First-principles data

With r²SCAN on r²SCAN+rVV10 geometries, we obtain for a Fe atom (in C4FeO4; bonded to 4 C, and to O of the surface) of the adsorbed product of the step Fe(CO)5 → Fe(CO)4* + CO on OH-terminated m-HfO₂(1̄11) (terminal OH: 2.3 nm⁻², bridging OH: 2.3 nm⁻²) (0.76 nm⁻² coverage) (remark: the product may have lower forms) a ground-state QTAIM charge of Fe of 0.84 e.
With RPBE//r²SCAN+rVV10, we obtain for the reaction HF(g) → F(surface) + 1/2 H2(g) on GaN(101̄0) slab, initially bare, with F surface coverage of 6.1 atoms per square nanometre (in-plane supercell area: 0.99 nm2) (remark: not checked against measurements; a rebuilt layer, which a real surface needn't reach) a coverage-averaged reaction energy, 0 → this coverage of -0.36 eV.
With r2SCAN, we obtain for an In atom (bonded to 5 O; to 6 O without the defect; 2.62 Å from the defect) at an O vacancy holding one H (charge +1; as H on metal; the missing O was bonded to 4 In; nearest metals In at 2.1 Å, In at 2.2 Å, In at 2.6 Å, In at 2.6 Å and In at 3.7 Å) in amorphous In-Ga-Zn-O (In:Ga:Zn = 3:1:1) (remark: such values missed their lab check, which had only other elements; a learned potential made the glass) a C_Q (e²qQ/h) of ¹¹⁵In of -199 MHz and an electric-field-gradient (EFG) asymmetry η of 0.84.
With r²SCAN on HSE06 geometries, we obtain for the V_O–Hᵢ complex in ZrSiO₄ [I4₁/amd] (charge -2, spin 1/2, about C1 symmetry, nucleus: Zr with 1 H at 1.87 Å and 6 O at 2.23 to 2.66 Å, with the most spin) (remark: hardly checked against measurements for such a metal; the orbital term is left out, and may be large; the isotropic part lacks core polarization; in a test radical the isotropic part was over 25% off the all-electron value) a ⁹¹Zr dipolar hyperfine term T (A∥ = a_iso + 2T) of 11.3 MHz.
Calculations on the recoil ejection of ZnCl from the surface of initially bare wurtzite ZnO(10-10), then modified (O replaced by 2 Cl: 0.7 per nm²) (kick along the outward normal to the group ZnCl as a whole with ligands that it shared with its neighbours, which has 2 Zn-O, 1 Zn-Cl and 1 Cl-Zn bonds to the surface and whose Zn lies 1.71 Å below the highest atom, 1.34 nm² cell at 0 K) with RPBE on r²SCAN geometries (remark: not checked against measurements) yield a single-point removal energy of neutral ZnCl with no geometry optimization of 4.20 eV.
Calculations on the recoil ejection of H from the surface of initially bare Cu(111), then modified (added H: 1.5 per nm²) (kick along the outward normal to the H atom, which has 3 H-Cu bonds to the surface and is outermost, 0.66 nm² cell at 0 K, one trajectory after a recoil of 2.719 eV) with r²SCAN molecular dynamics yield an outward z-displacement of H at time 2.43 fs of 0.54 Å, an outward z-displacement of H at time 5.37 fs of 1.06 Å, an outward z-displacement of H at time 9.68 fs of 1.58 Å and an outward z-displacement of H at time 15.17 fs of 2.01 Å.
With r²SCAN-D4/SMD//B3LYP-D4, we obtain for the aqueous cleavage of the Si-O bond of Si(CH3)(OH)2-OSiH3 (a cluster model of a low-k organosilicate) by acid hydrolysis with H3O⁺ (1 further explicit water, etchant at 1 mol/L, associative path) (remark: this method missed its lab check; with so few waters the separated reactants lie too high, so the etchant seems too reactive) a ΔG of the reactant complex vs. separated reactants (25 °C) of 18.5 kJ/mol, a G(TS1) − G(separated reactants) for Si–O bond formation with H transfer at 25 °C of 79.5 kJ/mol, a relative Gibbs energy of the intermediate adduct (25 °C, separated reactants taken as zero) of 80.7 kJ/mol, a free-energy change from the separated reactants to the second transition state (Si–O bond scission accompanied by hydrogen transfer) at 25 °C of 84.5 kJ/mol and a Gibbs free energy of the product complex relative to the separated reactants at 25 °C of 41.6 kJ/mol.
With r2SCAN, we obtain for an In atom (bonded to 4 O and 1 H; to 5 O without the defect; 1.91 Å from the defect) at interstitial H (charge -1; as H on metal; nearest metals In at 1.8 Å, In at 1.9 Å, In at 3.0 Å, In at 3.4 Å and Zn at 3.7 Å) in In-Zn-O in the amorphous phase (In:Zn at. ratio 2:1) (remark: not checked against measurements; a learned potential made the glass; usually not the lowest form at this charge; includes a lasting rearrangement of the glass; without the cell's charged background, about 0.2 eV higher per unit of positive charge; with the core hole its sign may differ) an initial-state In 1s core-level binding energy shift relative to the In average in the defect-free film of 0.05 eV and an initial-state ΔBE(In 1s) vs. the same atom without the defect of 0.29 eV.
With LDA on r²SCAN+rVV10 geometries, we obtain for a shorted capacitor of polar (Pca21) HfO2 (001) between W(110) electrodes (8 cation planes thick, bcc W strained to fit the film, abrupt single-domain model, polarization counted from cubic fluorite) (remark: not checked against measurements) an out-of-plane electric field in the film (negative when opposite to the polarization) of 2.5 MV/cm.
With transition-state theory on HSE06-D3(BJ)//r²SCAN+rVV10, we obtain for the etch step (*Ge)SiCl3 + *Si-Cl → *Ge-*Si + SiCl4(g), where the two that stay were already bonded before the step (SiCl4 leaving, with a neighbour's Cl; once the site has reacted with 2 Cl2; Ge in place of two of the site's Si neighbours) on Si(100)-(2×1), with one Cl on each dimer atom (1.18 nm² cell) (remark: r2SCAN+rVV10 missed its lab check on barriers; includes the strain of a crowded layer) a log10 of the rate constant for crossing the barrier (in s⁻¹) at 25 °C of 6.0, a log10 of the rate constant for crossing the barrier (in s⁻¹) at 250 °C of 9.3 and a log10 of the rate constant for crossing the barrier (in s⁻¹) at 600 °C of 11.0.
With HSE06, we obtain for the Mg_Si–P_Si complex in beta-Si₃N₄ (charge 0, spin 1/2, about C1 symmetry, nucleus: N with 3 Si at 1.73 to 1.75 Å, 2.75 Å from the atom with the most spin) an integrated p spin density inside the atomic PAW sphere of 0.020 electrons.
Calculations on Hf on Al's site next to N on O's site in α-Al2O3 [R-3c] (charge -1, spin 1/2, about C1 symmetry, nucleus: O with 4 Al at 1.85 to 1.98 Å, 3.36 Å from the atom with the most spin) with r²SCAN on HSE06 geometries yield a ¹⁷O quadrupolar coupling constant CQ of 2.20 MHz and a spin density integrated over the atom's Voronoi cell of 0.025 electrons.
With RPBE ΔSCF on r²SCAN+rVV10 geometries, we obtain for a C atom (bonded to 3 H and N; one of 4 alike) of intact adsorbed W(NtBu)2(NMe2)2 on clean cubic TaN(100) in a distorted geometry (0.65 nm⁻² coverage) (remark: its lab check passed, but had no case like this; the thin slab distorts; the surface is metastable, as it has a lower form; the slab is probably too thin, so it may be 0.4 eV off; at best metastable, as a reacted form is lower; a bond of the surface opens) a C 1s core-level binding energy (CLBE, Fermi-level reference, aligned to one measured peak) of 285.97 eV.
With PBEsol, we obtain for the band of the Si-O stretch of OH bonded to Si (mixed with the bend of OH bonded to Si; motion of the slab's own bonds; 6 modes per cell) at the reacting site before the step O-H* + SiMe3(NEt2) → O-SiMe2(NEt2)* + CH4 on hydroxylated (101) face of α-cristobalite SiO₂ with 4.9 OH nm⁻² present as single silanols (slab model with a cell area of 1.6 nm²) (remark: not checked against measurements; rough, from few k-points) an IR intensity per cell summed over both in-plane directions of 740 km/mol.
With r²SCAN+rVV10//rev-vdW-DF2, we obtain for the reaction AlH3(N(CH3)3)* → AlH2(N(CH3)3)* + H* on Al-terminated RuAl(100) precovered with 3.1 (Cp) per nm² (periodic surface cell of 1.61 square nanometres) (remark: the same calculation in rev-vdW-DF2 missed its lab check on clean surfaces' barriers) a reaction barrier measured from the adsorbed reactant of 1.34 eV and an apparent activation barrier, referenced to the gas-phase reactant of -0.05 eV.
With r²SCAN + harmonic transition-state theory, we obtain for He migration by the interstitial mechanism in WN [Pm-3m] (under 1 bar of He, as if the solution stayed dilute and no compound formed) (remark: not checked against measurements; one saddle of the network is mostly a move of host atoms, with an assumed prefactor; a lower path may have been missed) a log₁₀ of the permeability Φ (atoms m⁻¹ s⁻¹) at 100 °C of -75.4, a log₁₀ of the permeability Φ (atoms m⁻¹ s⁻¹) at 400 °C of -34.7 and a log₁₀ of the permeability Φ (atoms m⁻¹ s⁻¹) at 800 °C of -15.8.